Computed values

amorphous In-Ga oxide (In:Ga = 2:1), In atom (neighbours O at 2.03, 2.12, 2.14, 2.14, 2.48 and 2.52 Å; nearest metal Ga at 3.16 Å; 2.4 Å from the defect) at interstitial H (charge +1; as a hydroxyl; nearest metals Ga at 2.4 Å, In at 2.4 Å, Ga at 2.6 Å, Ga at 2.6 Å and In at 2.8 Å) by r2SCAN meta-GGA (remark: such values missed their lab check, which had only other elements; a learned potential made the glass; includes a lasting rearrangement of the glass) → quadrupole coupling C_Q of ¹¹⁵In -333 MHz, field-gradient asymmetry η 0.30